CH$_3$CH$_2$CH$_2$* → CH$_3$CH$_2$CH* + H* on the Mo/Si-terminated (110) surface of tetragonal MoSi$_2$ / harmonic transition-state theory on r2SCAN+rVV10//rev-vdW-DF2 (remark: the same calculation in rev-vdW-DF2 missed its lab check on barriers) / log₁₀ of the forward rate constant k$_f$ (s⁻¹) at 200 °C: 7.6 / log₁₀ of the forward rate constant k$_f$ (s⁻¹) at 300 °C: 8.6 / log₁₀ of the forward rate constant k$_f$ (s⁻¹) at 400 °C: 9.3 / 300 °C reverse rate constant per site at unit coverages, log10(k/s⁻¹): 5.9
reaction Al(EtCp)(CH3)2* → Al(EtCp)(CH3)* + CH3* on Al-terminated RuAl(100) / harmonic transition-state theory on r2SCAN+rVV10//rev-vdW-DF2 (remark: the same calculation in rev-vdW-DF2 missed its lab check on barriers; an adsorbate's ring lies on the surface, and has nearly left its metal) / log₁₀ of the forward rate constant k$_f$ (s⁻¹) at 200 °C: 3.0 / log₁₀ of the forward rate constant k$_f$ (s⁻¹) at 300 °C: 4.9 / log₁₀ of the forward rate constant k$_f$ (s⁻¹) at 400 °C: 6.2
the reaction Ir(acac)3* → Ir(CH3C(O)CC(CH3)O)(acac)2* + H* on Ir(211) precovered with 1.1 acac per nm², 1.82 nm² cell, acac: acetylacetonate / harmonic transition-state theory on RPBE//rev-vdW-DF2 (remark: may be too fast, as any rise to the separated fragments isn't counted; the reactant is unbound in this method, so this means little) / log₁₀ of the forward rate constant k$_f$ (s⁻¹) at 200 °C: 5.3 / log₁₀ of the forward rate constant k$_f$ (s⁻¹) at 300 °C: 6.7 / log₁₀ of the forward rate constant k$_f$ (s⁻¹) at 400 °C: 7.7
reaction Al(CH3CH(CH2)CH3)I* → AlI* + CH3CH(CH2)CH3* on Al/Cu-terminated θ-CuAl2(101) / harmonic transition-state theory on RPBE//rev-vdW-DF2 / log₁₀ of the forward rate constant k$_f$ (s⁻¹) at 200 °C: 2.2 / log₁₀ of the forward rate constant k$_f$ (s⁻¹) at 300 °C: 4.0 / log₁₀ of the forward rate constant k$_f$ (s⁻¹) at 400 °C: 5.3 / 300 °C reverse rate constant per site at unit coverages, log10(k/s⁻¹): 3.5
reaction Ru(cod)(CO)3* → Ru(CO)3* + cod* on Ru(0001) precovered with 10.1 H per nm², 1.59 nm² cell, cod: 1,5-cyclooctadiene / harmonic transition-state theory on r2SCAN+rVV10//rev-vdW-DF2 (remark: the same calculation in rev-vdW-DF2 missed its lab check on clean surfaces' barriers; a bond is so stretched that an adsorbate may be little more than its pieces; a ligand is bound by another atom than usual; the search may have missed a lower arrangement of the layer; only an estimate, as no saddle converged; may be too fast, as any rise to the separated fragments isn't counted) / log₁₀ of the forward rate constant k$_f$ (s⁻¹) at 200 °C: -13.5 / log₁₀ of the forward rate constant k$_f$ (s⁻¹) at 300 °C: -8.6 / log₁₀ of the forward rate constant k$_f$ (s⁻¹) at 400 °C: -5.2
reaction MoF$_6$* + Zn* → MoF$_5$* + ZnF* on Mo(110) precovered with 14.3 Zn per nm², 1.12 nm² of surface per periodic cell / harmonic transition-state theory on rev-vdW-DF2 (remark: this method missed its lab check on clean surfaces' barriers; the barrier may be too low, as DFT didn't follow the whole path; DFT didn't follow the whole path; may be too fast, as any rise to the separated fragments isn't counted) / log10 of the forward rate coefficient in s⁻¹ per surface site at 200 °C, for unit coverages of the reactants: 7.7 / log10 of the forward rate coefficient in s⁻¹ per surface site at 300 °C, for unit coverages of the reactants: 8.3 / log10 of the forward rate coefficient in s⁻¹ per surface site at 400 °C, for unit coverages of the reactants: 8.8
the reaction AlHI* → AlH* + I* on Al-terminated D023-ZrAl3(110) / harmonic transition-state theory on rev-vdW-DF2 (remark: this method missed its lab check on barriers) / log₁₀ of the forward rate constant k$_f$ (s⁻¹) at 200 °C: 12.4 / log₁₀ of the forward rate constant k$_f$ (s⁻¹) at 300 °C: 12.5 / log₁₀ of the forward rate constant k$_f$ (s⁻¹) at 400 °C: 12.6 / 300 °C reverse rate constant per site at unit coverages, log10(k/s⁻¹): 10.7
transfer of an acetylacetonate ligand from Rh(acac)(CO)* to the Rh(100) surface, leaving Rh(CO)*, acac: acetylacetonate / harmonic transition-state theory on rev-vdW-DF2 (remark: this method missed its lab check on barriers) / log₁₀ of the forward rate constant k$_f$ (s⁻¹) at 200 °C: 4.2 / log₁₀ of the forward rate constant k$_f$ (s⁻¹) at 300 °C: 5.7 / log₁₀ of the forward rate constant k$_f$ (s⁻¹) at 400 °C: 6.7 / 300 °C reverse rate constant per site at unit coverages, log10(k/s⁻¹): 8.6
surface reaction acac* → CH$_3$C(O)CHC(CH$_2$)O* + H* on NiAl(100), Al termination, acac: acetylacetonate / harmonic transition-state theory on rev-vdW-DF2 (remark: this method missed its lab check on barriers) / log₁₀ of the forward rate constant k$_f$ (s⁻¹) at 200 °C: 6.4 / log₁₀ of the forward rate constant k$_f$ (s⁻¹) at 300 °C: 7.5 / log₁₀ of the forward rate constant k$_f$ (s⁻¹) at 400 °C: 8.4 / 300 °C reverse rate constant per site at unit coverages, log10(k/s⁻¹): -0.5
reaction Ni(CH3N(CH3)CH2C(CH3)O)* → Ni* + CH3N(CH3)CH2C(CH3)O* on Ni/Si-terminated NiSi(010) (axes b < a < c) / harmonic transition-state theory on optB88-vdW//rev-vdW-DF2 (remark: the same calculation in rev-vdW-DF2 missed its lab check on barriers; the barrier may be too low, as DFT didn't follow the whole path) / log₁₀ of the forward rate constant k$_f$ (s⁻¹) at 200 °C: 6.2 / log₁₀ of the forward rate constant k$_f$ (s⁻¹) at 300 °C: 7.4 / log₁₀ of the forward rate constant k$_f$ (s⁻¹) at 400 °C: 8.2 / 300 °C reverse rate constant per site at unit coverages, log10(k/s⁻¹): 5.9
reaction Ti(N(CH3)2)3(Cp)* → Ti(N(CH3)2)3* + (Cp)* on Si/Ti-terminated C54-TiSi2(131) (axes a < b < c) / harmonic transition-state theory on RPBE//rev-vdW-DF2 (remark: an adsorbate's ring lies on the surface, and has nearly left its metal; the reactant is unbound in this method, so this means little) / log₁₀ of the forward rate constant k$_f$ (s⁻¹) at 200 °C: 10.8 / log₁₀ of the forward rate constant k$_f$ (s⁻¹) at 300 °C: 11.1 / log₁₀ of the forward rate constant k$_f$ (s⁻¹) at 400 °C: 11.3
the reaction HCO* → CO* + H* on Al/Cu-terminated η2-CuAl(001) (axes b < c < a) / harmonic transition-state theory on RPBE//rev-vdW-DF2 / log₁₀ of the forward rate constant k$_f$ (s⁻¹) at 200 °C: 7.6 / log₁₀ of the forward rate constant k$_f$ (s⁻¹) at 300 °C: 8.7 / log₁₀ of the forward rate constant k$_f$ (s⁻¹) at 400 °C: 9.5 / 300 °C reverse rate constant per site at unit coverages, log10(k/s⁻¹): 11.2
reaction Ni(cyclo[CCHCHCHCH])(CH2CHCH2)* → Ni(CH2CHCH2)* + cyclo[CCHCHCHCH]* on Ni-terminated δ-Ni2Si(100) (axes b < a < c) / harmonic transition-state theory on r2SCAN+rVV10//rev-vdW-DF2 (remark: the same calculation in rev-vdW-DF2 missed its lab check on barriers; an adsorbate's ring lies on the surface, and has nearly left its metal) / log₁₀ of the forward rate constant k$_f$ (s⁻¹) at 200 °C: 7.8 / log₁₀ of the forward rate constant k$_f$ (s⁻¹) at 300 °C: 8.7 / log₁₀ of the forward rate constant k$_f$ (s⁻¹) at 400 °C: 9.3
the reaction Co(EtCp)2* → Co(EtCp)* + (EtCp)* on Si-terminated CoSi2(111) precovered with 8.1 H per nm², 1.49 nm² cell / harmonic transition-state theory on rev-vdW-DF2 (remark: this method missed its lab check on clean surfaces' barriers; the layer has a lower arrangement that the search missed; the saddle is mainly another motion than the bond's breaking; may be too fast, as any rise to the separated fragments isn't counted) / log₁₀ of the forward rate constant k$_f$ (s⁻¹) at 200 °C: -1.9 / log₁₀ of the forward rate constant k$_f$ (s⁻¹) at 300 °C: 0.9 / log₁₀ of the forward rate constant k$_f$ (s⁻¹) at 400 °C: 2.9
bond scission in WO$_2$Cl$_2$* giving WOCl$_2$* + O* on Si-terminated tetragonal WSi$_2$(112) after adsorption of an additional 14.5 Si atoms nm⁻², 1.24 nm² of surface per periodic cell / harmonic transition-state theory on optB88-vdW//rev-vdW-DF2 (remark: the same calculation in rev-vdW-DF2 missed its lab check on clean surfaces' barriers; the surface itself rearranges; the saddle has no imaginary mode on a rigid slab; the search may have missed a lower arrangement of the layer; the saddle is mainly another motion than the bond's breaking; may be too fast, as any rise to the separated fragments isn't counted) / log₁₀ of the forward rate constant k$_f$ (s⁻¹) at 200 °C: 1.4 / log₁₀ of the forward rate constant k$_f$ (s⁻¹) at 300 °C: 3.3 / log₁₀ of the forward rate constant k$_f$ (s⁻¹) at 400 °C: 4.6
CH$_3$CH$_2$OH* → CH$_3$CH$_2$O* + H* on Pt(111) / harmonic transition-state theory on RPBE//rev-vdW-DF2 (remark: the reactant is unbound in this method, so this means little) / log₁₀ of the forward rate constant k$_f$ (s⁻¹) at 200 °C: 4.6 / log₁₀ of the forward rate constant k$_f$ (s⁻¹) at 300 °C: 6.0 / log₁₀ of the forward rate constant k$_f$ (s⁻¹) at 400 °C: 6.9